Calculated properties

Crystal & System & Theory & Remark & Result \\
\hline
rupture of the Si–O bond of the HSQ model compound SiH2(OH)–OSiH3 by the F⁻ anion in aqueous media & explicit solvation by 3 further H2O, 1 mol dm⁻³ etchant, by an associative mechanism & ωB97M-V/SMD//B3LYP-D4 & this method missed its lab check; the change with temperature is unreliable; rough, as its top isn't a saddle & Gibbs energy barrier at 80 °C (largest rise from the reactants or any minimum reached first) 74.5 kJ/mol; log10 of the Eyring rate per bond in s⁻¹ (80 °C, 1 mol/L of etchant) 1.8 \\
Si–O bond cleavage at SiF2-O in the SiF2O(SiH2O)2 ring (a cluster model of strained SiO2) by H3PO4 in aqueous solution & explicit solvation by 3 further H2O, 1 mol dm⁻³ etchant, by an associative mechanism & ωB97M-V/SMD//B3LYP-D4 & this method missed its lab check; the change with temperature is unreliable & Gibbs energy barrier at 80 °C (largest rise from the reactants or any minimum reached first) 59.1 kJ/mol; log10 of the Eyring rate per bond in s⁻¹ (80 °C, 1 mol/L of etchant) 4.1; Gibbs energy barrier at 160 °C (largest rise from the reactants or any minimum reached first) 75.7 kJ/mol; log10 of the Eyring rate per bond in s⁻¹ (160 °C, 1 mol/L of etchant) 3.8 \\
Si(OH)3-OH(aq) hydrolysis via Si–O scission & in neat water with 3 additional explicit waters, associative route & ωB97M-V/SMD//B3LYP-D4 & this method missed its lab check; the change with temperature is unreliable & Gibbs energy barrier at 80 °C (largest rise from the reactants or any minimum reached first) 103.5 kJ/mol; log10 of the Eyring rate per bond in s⁻¹ (80 °C, in pure water) -2.4; Gibbs energy barrier at 160 °C (largest rise from the reactants or any minimum reached first) 118.8 kJ/mol; log10 of the Eyring rate per bond in s⁻¹ (160 °C, in pure water) -1.4 \\
HCl attack on an In(OH)2(H2O)-NHIn(OH)2(H2O) cluster representing InN with In–N bond rupture in aqueous medium & microsolvated by 3 additional H2O, c(preassociated etchant) = 1 mol/L, entering ligand first adds to the metal center & ωB97M-V/SMD//B3LYP-D4 & this method missed its lab check; the change with temperature is unreliable; the metal has fewer neighbors than in many solids, so may react far more easily than its film; the metal may hold too few waters; ωB97M-V's barriers on metals are below measured ones; forms with a further bridge, which can be much lower, were left out & Gibbs energy barrier at 80 °C (largest rise from the reactants or any minimum reached first) 59.7 kJ/mol; log10 of the Eyring rate per bond in s⁻¹ (80 °C, 1 mol/L of preassociated etchant) 4.0 \\
hydrolysis of the Si–F bond of Si(OH)3-F in water & in neat water with 3 additional explicit waters, associative route & ωB97M-V/SMD//B3LYP-D4 & this method missed its lab check; the change with temperature is unreliable & Gibbs energy barrier at 80 °C (largest rise from the reactants or any minimum reached first) 86.2 kJ/mol; log10 of the Eyring rate per bond in s⁻¹ (80 °C, in pure water) 0.1; Gibbs energy barrier at 160 °C (largest rise from the reactants or any minimum reached first) 101.0 kJ/mol; log10 of the Eyring rate per bond in s⁻¹ (160 °C, in pure water) 0.8 \\
aqueous oxidation of the Si-H bond of Si(SiH3)3-H (a cluster model of silicon) by H2O2 with HCl & 3 more explicit waters, c(etchant) = 1 mol/L, etchant preassembled, oxidation in one step & ωB97M-V/SMD//B3LYP-D4 & this method missed its lab check; the change with temperature is unreliable; probably too high, as this functional overestimates saddles with a long O-O bond & Gibbs energy barrier at 80 °C (largest rise from the reactants or any minimum reached first) 148.5 kJ/mol; log10 of the Eyring rate per bond in s⁻¹ (80 °C, 1 mol/L of preassociated etchant) -9.1 \\
cleavage of the Si–Ge bond by aqueous OH⁻ in the SiH2(OH)-Ge(GeH3)3 cluster model of SiGe & explicit solvation by 3 further H2O, 1 mol dm⁻³ etchant, by an associative mechanism & ωB97M-V/SMD//B3LYP-D4 & this method missed its lab check; the change with temperature is unreliable; ωB97M-V's barriers for Ge and SiGe are far above those from measured etch rates & Gibbs energy barrier at 80 °C (largest rise from the reactants or any minimum reached first) 54.5 kJ/mol; log10 of the Eyring rate per bond in s⁻¹ (80 °C, 1 mol/L of etchant) 4.8 \\
the aqueous cleavage of the Si-O bond of Si(OH)2F-OSiH3 (a cluster model of SiO2) by acid hydrolysis with H3O⁺ & 6 further explicit waters, etchant at 1 mol/L, associative path & ωB97M-V/SMD//B3LYP-D4 & this method missed its lab check; the change with temperature is unreliable; probably too high, as the hydronium must stay beside the bond & Gibbs energy barrier at 80 °C (largest rise from the reactants or any minimum reached first) 76.7 kJ/mol; log10 of the Eyring rate per bond in s⁻¹ (80 °C, 1 mol/L of etchant) 1.5; Gibbs energy barrier at 160 °C (largest rise from the reactants or any minimum reached first) 95.2 kJ/mol; log10 of the Eyring rate per bond in s⁻¹ (160 °C, 1 mol/L of etchant) 1.5 \\